Computed values

| Crystal | Space group | System | experiment | Method | Remark | Result |
|---|---|---|---|---|---|---|
| Cr<sub>4</sub>Mo<sub>2</sub>O<sub>9</sub> | P-3c1 | - | - | r2SCAN+U | - | ρ 5.77 g/cm^3; energy above the convex hull of competing phases 5 meV per atom |
| L12 Fe3Ga | Pm-3m | interstitial H | - | r2SCAN meta-GGA | in a cell of 8 atoms | binding energy of an extra hydrogen atom to the host lattice 0.08 eV; excess volume of the cell with one added H atom over the pristine cell 1.9 Å³ |
| Pt<sub>4</sub>CuAl | Cmmm | - | - | DFT (PBEsol) | - | shear modulus G 83 GPa; Young modulus 224 GPa |
| La3Y2Hf5N10 | R3m | - | - | r2SCAN meta-GGA | - | equilibrium crystal shape (ECS) elongation 1; equilibrium crystal shape (ECS) flatness 1.02; Wulff area fraction of the main facet family 94 %; average surface energy of the equilibrium crystal shape 1.28 J/m2; E<sub>f</sub> of a 5 nm nanoparticle -1.691 eV atom⁻¹; equilibrium crystal shape (ECS) sphericity Ψ 0.83 |
| OsSi<sub>2</sub> | Cmce | - | band gap 1.4 eV (β-FeSi2 type, orthorhombic, 300 K, indirect) | HSE06 hybrid DFT | - | computed band gap 1.43 eV |
| Te<sub>16</sub>O<sub>33</sub> | P1 | - | - | r2SCAN+rVV10 | - | ρ 5.80 g/cm^3; energy above the convex hull of competing phases 53 meV per atom; cohesive energy of the solid 3.78 eV atom⁻¹ |
| RbZr<sub>2</sub>Ir<sub>3</sub>Pd<sub>2</sub>Al<sub>2</sub>As<sub>2</sub> | P-3m1 | (0001) facet | - | r2SCAN meta-GGA | - | E<sub>surf</sub> 0.44 J/m2 |
| La3BeCN2 | P4/mmm | - | - | r2SCAN meta-GGA | - | computed band gap 0.00 eV |
| AuGa<sub>15</sub>As<sub>15</sub>I | Cm | - | - | r2SCANh | - | heat of formation -0.41 eV atom⁻¹ |
| TiTa<sub>3</sub>C<sub>4</sub> | Pm-3m | - | - | r2SCAN meta-GGA | - | shear modulus G 235 GPa; Young modulus 568 GPa |
| Ga<sub>12</sub>SbAs<sub>2</sub>P<sub>9</sub> | Cm | - | - | r2SCAN+rVV10 | - | K<sub>0</sub> 83 GPa |
| BiIn2O3F3 | P21/c | - | - | G0W0@r2SCAN (with r2SCAN's spin-orbit coupling added) | - | computed E<sub>g</sub>^dir (G0W0+SOC) 4.14 eV; computed E<sub>g</sub>,dir − E<sub>g</sub> (G0W0+SOC) 0.05 eV |
| BeSiB<sub>2</sub>P<sub>4</sub> | I-4 | - | - | r2SCAN meta-GGA | - | heat of formation -0.39 eV atom⁻¹ |
| MoSiN<sub>3</sub>H | R3m | - | - | HSE06 hybrid DFT | - | computed band gap 2.53 eV |
| MoGeSi | P4/nmm | H interstitial (H<sub>i</sub>) | - | r2SCAN meta-GGA | - | binding energy of an extra hydrogen atom to the host lattice -1.08 eV; excess volume of the cell with one added H atom over the pristine cell 3.0 Å³; change in total magnetic moment of the cell on adding one H atom 0.00 μB |
| OsTeS | P2<sub>1</sub>3 | - | - | the study of doping limits (r2SCAN+rVV10, against HSE06's band edges) | - | n-type doping limit below the conduction band minimum -1.16 eV |
| K<sub>3</sub>SbO | P1 | - | - | r2SCAN meta-GGA | - | r2SCAN high-frequency relative permittivity 5.02 |
| Pb4CdTe5 | I4/m | - | - | r2SCAN+rVV10 | - | heat of formation -0.46 eV atom⁻¹ |
| Na6WN4 | P63mc | - | - | r2SCAN meta-GGA | - | heat of formation -0.45 eV atom⁻¹ |
| Sc<sub>2</sub>Ir<sub>2</sub>O<sub>7</sub> | Fd-3m | - | - | r2SCAN meta-GGA | - | shear modulus G 99 GPa; Young modulus 259 GPa |
| Sr8Pd | Fm-3m | - | - | DFT (PBEsol) | - | mean linear thermal expansion coefficient at 300 K (full QHA, PBEsol) 20.2 ppm/°C; absolute ratio of negative- to positive-Grüneisen mode contributions to thermal expansion at 300 K (PBEsol) 0.00 % |
| AcRhSi<sub>3</sub> | Cmmm | (001) facet | - | r2SCAN meta-GGA | - | work function φ 2.36 eV |
| Zr<sub>2</sub>Re<sub>3</sub>Os | R-3 | - | - | r2SCAN meta-GGA | - | atomic volume 17.2 A^3/atom |
| Hf<sub>7</sub>Nb<sub>2</sub>N<sub>9</sub> | Fm-3m | neutral N vacancy (V<sub>N</sub>) | - | DFT (PBEsol) | - | M<sub>tot</sub>(with vacancy) − M<sub>tot</sub>(pristine) 0.00 μB |